Calculated properties

1. MoW2Al6 (C222): PET-MAD-S 1.6 (machine-learned potential) formation energy -0.11 eV per atom